Simulation summary

Compound  System  Functional  Remark  Result
SeZn  aluminum substituting for zinc, charge +1, atom: Zn with 4 Se at 2.44 to 2.51 Å, 4.0 Å from the defect  DFT-r2SCAN  -  Bader charge of Zn (ground state) 0.80 e; change in the Bader charge of Zn (from the perfect crystal) 0.00 e
α-cristobalite SiO2(101) with 4.9 single silanols per nm²  Cl atom (in BCl; bonded to B; accepting an H bond from O) of the adsorbed product of the step O-H* + O-BCl2* → (O)2BCl* + HCl (earlier: BCl3 binds at O-H and loses Cl as HCl), coverage 0.61 per nm²  r2SCAN ΔSCF on r2SCAN+rVV10 geometries  its lab check passed, but had no case like this; the product may have lower forms  core-level Cl 2p3/2 binding energy (from the vacuum level of the adsorbate-free surface, calibrated to one measured line) 205.86 eV
non-crystalline In–Ga–Zn oxide with [In]:[Ga]:[Zn] = 10:1:1  O atom (bonded to 4 In at 2.10 to 2.37 Å), pristine, quenched model 7  HSE06 on r2SCAN geometries  such values missed their lab check; a learned potential made the glass  quadrupole coupling C_Q of ¹⁷O 2.11 MHz
gaseous Mn(SiH3)(CO)5  name: pentacarbonyl(silyl)manganese  ωB97X-D3(BJ)  -  Mn-Si distance 2.391 Å; shortest Mn-C distance (center to ligand) 1.837 Å; longest Mn-C distance (center to ligand) 1.849 Å; smallest C-Mn-C angle 89 degrees; largest C-Mn-C angle 168 degrees; smallest C-Mn-Si angle 83 degrees
Si  complex formed by carbon in an interstitial position and a substitutional bismuth impurity, total magnetic moment 1 μB for q = 0 and 0 μB for q = -1  DD-r2SCAN  such values missed their lab check  emission width at 0 K (electron capture at charge 0) 0.12 eV; emission width at 0 K (hole capture at charge -1) 0.12 eV
gas-phase ligand exchange TaCp(CO)4 + Al(CH3)3 → Ta(CH3)(CO)4 + Al(CH3)2Cp  -  PW6B95-D3(BJ) on a saddle from the learned potential OrbMol-v2  not checked against measurements; DFT didn't confirm this saddle  transition-state electronic energy relative to the separated reactants (singlet path) 246.3 kJ/mol
BCl3 adsorbed on fluorinated monoclinic ZrO2(001) with 7.5 bridging F per nm²  coverage 0.93 × 10¹⁴ cm⁻², molecular state  HSE06-D3//r2SCAN+rVV10  not checked against measurements; partly dissociated, with a bond stretched by over 18%  adsorption energy (negative if bound) -1.47 eV
hydroxylated monoclinic HfO2(001), with 7.6 bridging OH per nm²  reaction O-Zr(C5H5)(NMe2)2* + H2O → O-Zr(C5H5)(NMe2)(OH)* + HNMe2 (co-reactant's ligand exchange; following O-H* + ZrCp(NMe2)3 → O-Zr(C5H5)(NMe2)2* + HNMe2; the grafted Zr is bonded to two O and one OH of the surface), 1.06 nm² cell  transition-state theory on r2SCAN+rVV10  this method missed its lab check on barriers; a higher saddle may lie on the way; the barrier may be largely the molecule's release from another site  log10 of the rate constant of crossing the barrier in s⁻¹ (from the adsorbed state, 400 °C) 6.8